- Ag at the Σ5 (310)[001] symmetric tilt grain boundary in bcc W, substituting for W, 1.26 solute atoms per nm²: PBEsol with spin–orbit coupling + Landauer transport (remark: the same calculation in r2SCAN missed its lab check on pure metals' clean boundaries; may not be converged) Δγ_GB (specific resistance change from the clean GB) 0.29 fΩ m², specific resistance 1.53 fΩ m², electron reflection coefficient R (mean) 55.2 %, G/A (Landauer) 0.3617 ×10¹⁵ S/m²
- Sn at the (114)[1-10] Σ9 STGB of fcc Ir, solute in place of Ir, solute density per area 3.19 nm⁻²: PBEsol + Landauer transport (remark: the same calculation in r2SCAN missed its lab check on pure metals' clean boundaries; a lower structure may exist; may not be converged) Δγ_GB (specific resistance change from the clean GB) 0.055 fΩ m², specific resistance 0.598 fΩ m², electron reflection coefficient R (mean) 55.3 %, G/A (Landauer) 0.9235 ×10¹⁵ S/m²
- Σ7(321)[-111] symmetric tilt GB of CsCl-type RuAl with Co replacing Al, 3.0 solutes per nm² of boundary: PBEsol + Landauer transport (remark: the same calculation in r2SCAN missed its lab check on pure metals' clean boundaries; what a magnetic solute adds depends strongly on the functional; may not be converged) Δγ_GB (specific resistance change from the clean GB) 0 fΩ m², specific resistance 1.06 fΩ m², electron reflection coefficient R (mean) 59.3 %, G/A (Landauer) 0.5571 ×10¹⁵ S/m²